| Formula | Symmetry | Method | Remark | Result |
|---|---|---|---|---|
| hexagonal rubidium hexafluorouranate(IV) (Rb2UF6) | No. 189 | DFT-r2SCAN | - | c44 17.08 GPa; maximum atom-resolved spin moment 1.699 Bohr magnetons; Poisson's ratio (Voigt–Reuss–Hill average) 0.309; polycrystalline longitudinal sound velocity 3.710 km/s; speed of sound (shear waves, polycrystal) 1.952 km/s; Debye temperature from elastic constants 253.8 K |
| tetragonal Pd4FeMn3 | No. 123 | PET-OMat-S (machine-learned potential) | not the ground state | c44 79.42 GPa; Poisson's ratio (Voigt–Reuss–Hill average) 0.316; polycrystalline longitudinal sound velocity 4.524 km/s; speed of sound (shear waves, polycrystal) 2.347 km/s; Debye temperature from elastic constants 318.7 K |